| compound | case | functional | remark | solute–vacancy binding energy for an adjacent W vacancy (positive = attraction) [eV] | vacancy-mechanism activation energy referenced to W self-diffusion, ΔEm − Eb with Eb positive for attraction [eV] |
|---|---|---|---|---|---|
| W-site Si in amorphous W₅₀Si₂₀N₃₀ | unweighted average over sites | RPBE on r2SCAN geometries | not checked against measurements; a learned potential made the glass; some hops differ from the host atom's; some hops don't start from their lowest state; only 2 sites gave a value; sites were chosen for an easy hop of the host's atom | 0.18 | -0.98 |